DFT results

B2GP-PLYP-D3(BJ)//ωB97X-D3(BJ) run on gaseous MoCpF, name: (cyclopentadienyl)fluoromolybdenum (remark: not checked against measurements; spin-contaminated) finished: adiabatic electron affinity (EA_a) = 0.61 eV, anion vertical electron detachment energy (VEDE) = 0.61 eV